Simulation summary

crystal, symmetry, system, functional, remark, result
triclinic Ti₅Hf₂N₇, "P-1, No. 2", "neutral N-site vacancy (V_N) (site 4 of 4), 28-atom cell", DFT (PBEsol), -, density of states within about 0.4 eV of the Fermi level 0.408 states/eV per atom
NiCu2, I4/mmm, "(001) surface, 15.8 Å film", PW91, -, work function 4.48 eV
LaY2ScO6, R3, -, DFT (PBE), -, density 5.253 g/cm³; mean distance to the nearest neighbour 2.191 Å; lattice constant a 5.819 Å; lattice constant c 14.80 Å; mean distance from Y to its 6 nearest neighbours 2.297 Å; mean distance from La to its 6 nearest neighbours 2.481 Å
monoclinic ordered GaP₀.₂₅As₀.₅Sb₀.₂₅, "Cm, No. 8", "(010) surface plane, 10.3 Å film", DFT (PBE), -, electron affinity 4.12 eV
TiMo2, Fmmm, -, PET-OMAD-S (machine-learned potential), -, formation energy -0.07 eV per atom
r-boron nitride, "R3m, No. 160", "2D sheet, 3 layers", r2SCAN+rVV10, -, hole mass (harmonic mean over directions) 1.158 m_e
vacancy-ordered double perovskite cesium hexachlorotitanate, -, "(111) surface plane, 11.8 Å film", HSE06 hybrid DFT, -, electron affinity 3.84 eV
In3Ga2As5, Cm, "(010) surface, 6.4 Å film", DFT (PBE), -, electron affinity 4.46 eV
CuMnSb, I-4m2, "neutral Sb vacancy, 24-atom cell, from the pure elements", DFT (PBEsol), -, formation energy 2.92 eV
CdHg5SeS5, Pm, -, DFT (PBE), -, energy of mixing from CdHg5S6 and CdHg5Se6 in the Pm structure 7.178 meV/atom
tetragonal FeO (iron(II) oxide), "P4₂/mmc, No. 131", "(101) surface plane, 4.8 Å film", DFT (PBEsol), not the ground state, density of states within about 0.2 eV of the Fermi level 0.647 states/eV per atom; spin polarisation near the Fermi level -82.38 %; largest spin moment on one atom 3.099 μB
orthorhombic ordered Ge₀.₅Sn₀.₅O₂, "Cmmm, No. 65", "(010) surface plane, 10.0 Å film", SevenNet-l3i5 (machine-learned potential), -, surface energy 1.00 J/m²
Ag2AuSn, P3m1, "Cd substituting for Ag (next to 9 Ag and 3 Sn), 12.5% Cd", DFT (PBEsol), doubtful, density of states within about 0.4 eV of the Fermi level 0.352 states/eV per atom
orthorhombic Li₄C₂PN₃, "Amm2, No. 38", "(110) surface plane, 6.0 Å film", HSE06@PBE, -, theoretical band gap 3.75 eV
monoclinic Sn₂NbS₄Se₂, "Cm, No. 8", "2D sheet, 1 layer", DFT-LDA, doubtful, work function 5.76 eV
FeCo2Pd5, Pm, -, MACE-MPA-0 (machine-learned potential), -, bulk modulus 170 GPa